First-principles data

## adsorbate-free Co(0001), surface Co atom (bonded to 9 Co, and to O of the adsorbate; level with the adsorbate-free surface's top heavy atom; one of 3 alike) beside reacted SOCl2 (split into S (on Co), O (on Co) and 2 × Cl (on Co)), surface coverage 1.19 nm⁻²
RPBE ΔSCF on r²SCAN+rVV10 geometries results
remark: its calibration, in a metal, may not carry over; other products may be lower; about the mean of a spin-split line
Co 2p3/2 binding energy (referenced to the Fermi level, calibrated to one measured line): 778.31 eV

## Ge (germanium), Bi substitutional neighboring a P substitutional (Bi$_\text{Ge}$–P$_\text{Ge}$), at the measured lattice, charge +1, spin 1/2, about Cs symmetry, nucleus: Ge with 4 Ge at 2.44 to 2.45 Å, 8.35 Å from the atom with the most spin, mean of 2 alike
DFT-HSE06 results
remark: this charge is never the stable one; the isotropic part lacks core polarization
⁷³Ge isotropic HF parameter a: -16.0 MHz
uniaxial part (A∥ − A$_{iso}$)/2 of the Ge-73 hyperfine tensor: -0.74 MHz

## hydrogenated amorphous silicon carbide (SiC:H) with 42% H (modelled as Si40C44H60), reaction Si-Si + HBr → Si-Br + H-Si of one molecule with one Si-Si bond, mean over 3 typical bonds
r²SCAN+rVV10 results
remark: barely checked against measurements; the glass is a bond-switching model; probably about 0.2 eV too low, to judge by coupled cluster on molecules; many such bonds gave no path
energy of the activated complex relative to the free gas and the bare glass: 1.79 eV
activation energy E$_{a}$ from the lowest-energy pre-reaction state at the bond: 1.35 eV

## α-quartz silicon dioxide in No. 154, C atom occupying a Si lattice site neighboring K in an interstitial position (C$_\text{Si}$–K$_\text{i}$), lowest-energy configuration for each charge state
DFT-HSE06 results
remark: depends on the cell's size; not checked against measurements
relaxation volume for q = +1, E$_{F}$ at the VBM: -18.2 Å3
relaxation volume in charge state +1 with the Fermi level at the conduction band minimum: -1.4 Å3
linear strain dependence of the formation energy under in-plane biaxial tension on (001), defect charge +1, Fermi level pinned at the valence band edge: 31 meV/%
lowest slope of formation energy vs. tensile strain among defect orientations, uniaxial stress along [100], charge +1, Fermi level at the valence band maximum: -25 meV/%
formation energy change per unit tensile strain under [100] uniaxial stress, highest value over orientations, q = +1, E$_{F}$ at the valence band maximum: 45 meV/%

## 4H-SiC in P63mc, Al on Si's site next to Ge on Si's site, 4H polytype, charge 0, spin 1/2, on the hexagonal site of Si and the hexagonal site of Si, about C1 symmetry, nucleus: Si with 4 C at 1.87 to 1.90 Å, 1.87 Å from the atom with the most spin
DD-PBE0 on HSE06 geometries results
remark: probably depends on the cell's size
spin density integrated over the atom's Voronoi cell: 0.008 electrons

## SrF2 in Fm-3m, cleavage on the (211) plane, fluorite-type structure
DFT-r2SCAN results
remark: this method missed its lab check; the clean faces are a reconstruction, which may need heat to form; leaves out plastic flow and lattice trapping
Griffith K_Ic for the least tough crack-front direction: 0.366 MPa m^0.5
ideally brittle (Griffith) mode I toughness, maximised over crack front orientation: 0.368 MPa m^0.5

## t-Hf$_{0.5}$Zr$_{0.5}$O$_{2}$ (100) slab in vacuum (P42/nmc, 8 cation layers), Miller indices referred to a 3.6 × 3.6 × 5.2 Å cell, alternating Hf and Zr planes, clean surface
r²SCAN+rVV10 results
remark: not checked against measurements; it may have no barrier to the lower form; only metastable; the k-mesh can miss a band edge
electron affinity (EA) based on the bulk conduction band edge, averaged over the top and bottom surfaces: 2.42 eV

## fluorine-passivated wurtzite ZnO(10$\bar{1}$0) with 11.9 fluorine atoms per nm², ligand transfer F* + BI3 → I* + BFI2, which hands I to a top Zn atom (originally bonded to 4 F and 1 O), lateral cell area of 1.34 nm²
r²SCAN+rVV10 results
remark: this method missed its lab check on barriers; a higher saddle may lie on the way; the product has a lower form; the surface is metastable, as it has a lower form
overall barrier including desorption (largest rise from any state to a later one): 0.78 eV

## α-AlF3(01-12) with one added AlF3 unit, ligand transfer F* + AlCl3 → Cl* + AlFCl2, which hands Cl to the added Al atom (originally bonded to 5 F), 1.92 nm² cell
ωB97M-V//r²SCAN+rVV10 results
remark: not checked against measurements
reactant adsorption energy before reaction (negative means binding): -2.46 eV
energy of the separated products relative to the separated reactants: 0.06 eV
energy of the adsorbed product state with respect to the separated reactants: -1.48 eV
desorption energy of the product molecule: 1.54 eV

## NiAl in Pm-3m, Bi on Al's site, rich limits set by the pure elements or spontaneous vacancies, ignoring other compounds
RPBE on r²SCAN geometries results
remark: not checked against measurements
dissolution energy of Bi from bulk Bi (Ni-rich): 2.15 eV
dissolution energy of Bi from bulk Bi (Al-rich): 3.19 eV

## the aqueous cleavage of the Si-Ge bond of Si(GeH3)2(OH)-GeH3 (a cluster model of SiGe) by HF with H3O⁺, 3 further explicit waters, etchant at 1 mol/L, its parts already together, associative path
ωB97M-V/C-PCM//B3LYP-D4 results
remark: this method missed its lab check; in ωB97M-V/SMD it lies below a neighboring minimum, so is no barrier from that side
ΔG(separated reactants → TS3) at 25 °C with 2 H transfers in TS3: 96.9 kJ mol⁻¹

## Cl:Si$_{0.5}$Ge$_{0.5}$(100)-(2×1) with both atoms of every dimer singly Cl-terminated, N atom (bonded to 2 C and Hf, and to Si of the surface) of intact adsorbed Hf(NMe2)4, surface coverage 0.82 nm⁻²
PBEsol ΔSCF on r²SCAN+rVV10 geometries results
remark: not checked against measurements; one random arrangement of the alloy; at best metastable, as a reacted form is lower
core-level shift (CLS) of N 1s referenced to the N atom with 2 C and one Hf as nearest neighbors in an isolated Hf(NMe2)4 molecule: 1.57 eV